{"formula": "trigonal Sc2ZrGa", "sg": "P-3m1, #164", "xc": "r²SCAN", "remark": "the magnetic order is undecided", "net spin moment [μB per atom]": 0.22}
{"formula": "LiNi2Si2", "sg": "I4/mmm", "xc": "PBEsol", "net spin moment [μB per atom]": 0.00}
{"formula": "cubic Ba4Bi6O19", "sg": "I23, #197", "xc": "r²SCAN", "net spin moment [μB per atom]": 0.00}
{"formula": "trigonal Ta7Tl2C6", "sg": "P-3m1, #164", "xc": "r²SCAN", "net spin moment [μB per atom]": 0.00}
{"formula": "monoclinic V2W8Mo2O35", "sg": "C2, #5", "xc": "r2SCAN+rVV10", "net spin moment [μB per atom]": 0.00}
{"formula": "hexagonal Mg2SeS", "sg": "P63/mmc, #194", "xc": "r²SCAN", "net spin moment [μB per atom]": 0.00}
{"formula": "orthorhombic rubidium hydroxide (RbOH)", "sg": "Cmc21, #36", "xc": "r²SCAN", "net spin moment [μB per atom]": 0.00}
{"formula": "rhombohedral CoHf(BO3)2", "sg": "R-3, #148", "xc": "HSE06", "remark": "the magnetic order is undecided", "net spin moment [μB per atom]": 0.00}
{"formula": "rhombohedral BaZr2TaC2N2", "sg": "R-3m, #166", "xc": "r²SCAN", "net spin moment [μB per atom]": 0.00}
{"formula": "ZrNbC2", "sg": "Fd-3m", "xc": "r²SCAN", "net spin moment [μB per atom]": 0.00}
{"formula": "CuGePSe", "sg": "R3m", "xc": "r²SCAN", "net spin moment [μB per atom]": 0.00}
{"formula": "tetragonal Hg4CdTeSe4", "sg": "I-4m2, #119", "xc": "r2SCAN+rVV10", "net spin moment [μB per atom]": 0.00}
{"formula": "trigonal Os3AlSi2", "sg": "P-3m1, #164", "xc": "r²SCAN", "net spin moment [μB per atom]": 0.00}
{"formula": "tetragonal Tl4Sr8PdNb10MoO40", "sg": "P4/m, #83", "xc": "r2SCANh", "net spin moment [μB per atom]": 0.00}
{"formula": "tetragonal Sr3Ta5O15", "sg": "P4/mbm, #127", "xc": "r²SCAN", "net spin moment [μB per atom]": 0.00}
{"formula": "monoclinic Ti2Ir3Ga", "sg": "C2/m, #12", "xc": "PBEsol", "net spin moment [μB per atom]": 0.00}